Simulation summary

r2SCAN+rVV10 gives Cu_6 on H-terminated Si(100)-(2×1), one H per dimer atom (most stable structure located, not reacted with the substrate) (remark: this method missed its lab check; rests on an intact structure that is metastable against reacting with the surface; the flat form isn't level) an energy per atom above the bulk-metal reference of 1.25 eV, an average binding energy per atom of the supported cluster, free-atom reference (positive = bound) of 2.88 eV, an E_4 + E_2 − EN (adsorbed clusters, N the total number of atoms) of 1.07 eV and an E_3 + E_3 − EN (adsorbed clusters, N the total number of atoms) of 1.40 eV. PBEsol gives Rh_3 cluster on the clean m-HfO2(-111) surface (most stable structure located, not reacted with the substrate) (remark: the same calculation in r2SCAN+rVV10 missed its lab check) an energy per atom above the bulk-metal reference of 2.55 eV and an average binding energy per atom of the supported cluster, free-atom reference (positive = bound) of 4.13 eV. r2SCAN+rVV10 gives Ir 3-atom cluster on α-cristobalite SiO2(101) with 4.9 F per square nanometre (most stable structure located, not reacted with the substrate) (remark: this method missed its lab check; rests on an intact structure that is metastable against reacting with the surface) an energy per atom above the bulk-metal reference of 4.42 eV and an average binding energy per atom of the supported cluster, free-atom reference (positive = bound) of 3.16 eV. RPBE gives the clean Ti-terminated TiN(111) surface with an adsorbed Al_6 cluster (most stable structure located, not reacted with the substrate) (remark: the same calculation in r2SCAN+rVV10 missed its lab check; a larger cell may hold a lower, longer shape; the slab's magnetism may be an artefact) an energy per atom above the bulk-metal reference of -0.65 eV, an average binding energy per atom of the supported cluster, free-atom reference (positive = bound) of 3.81 eV, an E_4 + E_2 − EN (adsorbed clusters, N the total number of atoms) of 1.54 eV and an E_3 + E_3 − EN (adsorbed clusters, N the total number of atoms) of 1.16 eV. rev-vdW-DF2 predicts that 2-atom Ag cluster on a free-standing MoS2 monolayer with 1/16 of the top-layer S atoms removed (most stable structure located, not reacted with the substrate) (remark: the same calculation in r2SCAN+rVV10 missed its lab check; a much lower form may have been missed; a cluster changed between flat and heaped in this method; the flat form isn't level) has an energy per atom above the bulk-metal reference of 1.06 eV and an average binding energy per atom of the supported cluster, free-atom reference (positive = bound) of 1.70 eV.